Computed values

r²SCAN run on LaIr5 deposited on diamond(111) finished: interfacial energy σ = 3.36 J/m²
r²SCAN run on Ni deposited on Ga2AsP(001) finished: interfacial energy σ = 0.54 J/m²
r²SCAN run on OsO2 deposited on GaN(0001) finished: interfacial energy σ = -1.48 J/m²
r²SCAN run on Ni3Si deposited on Si(001), with interfacial Zn finished: interfacial energy σ = 0.77 J/m²
r²SCAN run on BaSi6 on Si(001), with segregated Sb finished: interfacial energy σ = 0.09 J/m²
r²SCAN run on NiSi deposited on Si(111), with interfacial Sc finished: interfacial energy σ = 0.73 J/m²
r²SCAN run on Ir deposited on ZnSe(001) finished: interfacial energy σ = 1.86 J/m²
r²SCAN run on Mg2Y on 6H-SiC(000-1) finished: interfacial energy σ = 0.98 J/m²
r²SCAN run on ZrOs deposited on SiGe(110) finished: interfacial energy σ = 0.33 J/m²
r²SCAN run on YIn3 deposited on 4H-SiC(0001) finished: interfacial energy σ = 1.33 J/m²
r²SCAN run on Y5Sn3 deposited on 4H-SiC(000-1) finished: interfacial energy σ = 1.81 J/m²
r²SCAN run on ZrSi deposited on CdTe(001) finished: interfacial energy σ = 0.74 J/m²
r²SCAN run on TaC deposited on AlGaN2(10-10) finished: interfacial energy σ = 1.53 J/m²
r²SCAN run on TaV2 deposited on c-BN(110) finished: interfacial energy σ = 2.82 J/m²
r²SCAN run on Ti5Si3 deposited on Si(111), with interfacial Y finished: interfacial energy σ = 0.65 J/m²
r²SCAN run on Nb3Sn deposited on InP(110) finished: interfacial energy σ = 0.09 J/m²
r²SCAN run on YAu deposited on AlP(001) finished: interfacial energy σ = -0.08 J/m²
r²SCAN run on Zr2Cu deposited on Ge(110) finished: interfacial energy σ = -1.64 J/m²
r²SCAN run on TaB2 deposited on CdTe(110) finished: interfacial energy σ = 1.20 J/m²
r²SCAN run on Gd3Si5 on Si(110), with segregated Ga finished: interfacial energy σ = 0.88 J/m²
r²SCAN run on La5Si3 deposited on Si(111) finished: interfacial energy σ = 0.15 J/m²
r²SCAN run on NiGe deposited on O-terminated diamond(001) finished: interfacial energy σ = -0.70 J/m²
r²SCAN run on HfPt3 deposited on GaAs(110) finished: interfacial energy σ = 1.13 J/m²
r²SCAN run on Mo2N deposited on Si(001) finished: interfacial energy σ = 1.20 J/m²
r²SCAN run on PdSn3 on AlGaN2(000-1) finished: interfacial energy σ = 1.77 J/m²
r²SCAN run on Hf deposited on BAs(001) finished: interfacial energy σ = -0.39 J/m²
r²SCAN run on GdSi on Si(001), with segregated Y finished: interfacial energy σ = 0.42 J/m²
r²SCAN run on NiSi2 deposited on Si(110), with interfacial Cl finished: interfacial energy σ = 0.80 J/m²
r²SCAN run on ZrGa deposited on AlN(0001) finished: interfacial energy σ = 1.94 J/m²
r²SCAN run on PtZn deposited on ZnSe(110) finished: interfacial energy σ = 1.38 J/m²
r²SCAN run on MoSi2 deposited on Si(001), with interfacial In finished: interfacial energy σ = 1.77 J/m²
r²SCAN run on VP deposited on β-Ga2O3(100) finished: interfacial energy σ = 1.86 J/m²